Computed values

1. palladium vacancy defect at the (100)-oriented surface of MnP-type PdSi terminated by silicon atoms, ideal cut: DFT (r2SCAN) (remark: not checked against measurements; its lowest form is Si vacancy plus Si on Pd's site; another, rearranged cut of this plane is lower; this ideal face wouldn't be stable in equilibrium) effective formation energy at 300 °C relative to the stoichiometric bulk crystal -0.81 eV